Calculations on Ge₂TeSe (Pm) with HSE06 + spin-orbit coupling yield a S (undoped, third-best conducting axis, 300 K) of 148 uV/K, a S (undoped, third-best conducting axis, 600 K) of -97 uV/K and a S (undoped, third-best conducting axis, 900 K) of -20 uV/K. Calculations on AcCl₃ (P6₃/m) with r2SCAN and r2SCAN+rVV10 yield a static dielectric constant κ of 7.7.